Q: What does GGA-PBEsol give for the (100) surface of Fe7Ir (I4/mmm) (10.1 Å film)?
A: The workfunction is 4.99 eV.

Q: What does r2SCAN meta-GGA give for a Rb_Cs center in CsTlIn₂I₄ (cesium thallium indium iodide) (P2/m) (1-in-4 replacement)?
A: The unit cell dimension a is 8.794 angstrom, the b-axis lattice constant is 5.074 angstrom, the c is 8.822 angstrom, the average bond length at the dopant site (6 nearest neighbors) is 3.623 angstrom and the atomic volume change ΔΩ/Ω0 is -1.002 %.